Calculated properties

Formula, Theory, Result
film of CaS(100) on Rb2HgO2(001), r2SCAN+rVV10, ideal work of separation (W_sep) 0.513 J/m2; shortest distance across the interface 2.69 angstrom; interfacial dipole energy 3.55 eV
film of Ca2SnO4(010) on hexagonal MoS2(0001), r2SCAN+rVV10, ideal work of separation (W_sep) 0.601 J/m2; shortest distance across the interface 3.06 angstrom; interfacial dipole energy -0.913 eV
film of TaB2(10-11) on WB2(0001), r2SCAN+rVV10, ideal work of separation (W_sep) 4.62 J/m2; shortest distance across the interface 2.19 angstrom; Φ(film) − Φ(substrate) -0.406 eV
film of LiCl(100) on t-HfO2(001), r2SCAN+rVV10, ideal work of separation (W_sep) 1.09 J/m2; shortest distance across the interface 1.90 angstrom; interfacial dipole energy -0.921 eV
film of GaP(110) on BaWO4(001), r2SCAN+rVV10, ideal work of separation (W_sep) 0.460 J/m2; shortest distance across the interface 1.98 angstrom; interfacial dipole energy 1.61 eV
film of CaO2H2(0001) on SrAu2O4(100), r2SCAN+rVV10, ideal work of separation (W_sep) 0.860 J/m2; shortest distance across the interface 1.63 angstrom; interfacial dipole energy -2.36 eV
"P-3m1 HfS2(0001) on Fm-3m ZrO2(111), fit 2", r2SCAN+rVV10, ideal work of separation (W_sep) 0.305 J/m2; shortest distance across the interface 2.92 angstrom; interfacial dipole energy 0.0225 eV
film of tetragonal GeO2(110) on cubic CdS(110), r2SCAN+rVV10, ideal work of separation (W_sep) 0.412 J/m2; shortest distance across the interface 2.36 angstrom; interfacial dipole energy 0.375 eV